rhombohedral Al₄P₃N [R3m] by rev-vdW-DF2 -> hole mass (harmonic mean over directions) 0.367 m_e
monoclinic MoCaSr₂O₆ [C2/m] by optB86b-vdW -> hole mass (harmonic mean over directions) 3.173 m_e
cubic PbTiSr₂O₆ [Fm-3m] by rSCAN -> hole mass (harmonic mean over directions) 1.161 m_e
monoclinic BiMg₄AsN₆ [Cm] by r2SCAN (remark: doubtful) -> hole mass (harmonic mean over directions) 1.476 m_e
monoclinic As₄SeS₃Br₄ [Cm] by rVV10 -> hole mass (harmonic mean over directions) 1.530 m_e, shear modulus (Hill average) 9.46 GPa, Young's modulus (Hill average) 25.02 GPa, highest zone-centre vibration of the computed cell 302.1 cm⁻¹, Poisson's ratio (Hill average) 0.323
Ba2HFBr2 [P-4m2] by vdW-DF2 -> hole mass (harmonic mean over directions) 1.768 m_e, shear modulus (Hill average) 16.87 GPa, Young's modulus (Hill average) 43.57 GPa, elastic constant C11 59.69 GPa, elastic constant C12 21.75 GPa
Cu2CdGeS4 [I-42m] by PBEsol -> hole mass (harmonic mean over directions) 0.211 m_e, shear modulus (Hill average) 29.61 GPa, Young's modulus (Hill average) 79.11 GPa, elastic constant C11 106.8 GPa, elastic constant C12 72.00 GPa
triclinic GaAgP₂Se₂S₄ [P1] by HLE17 (remark: doubtful) -> hole mass (harmonic mean over directions) 1.031 m_e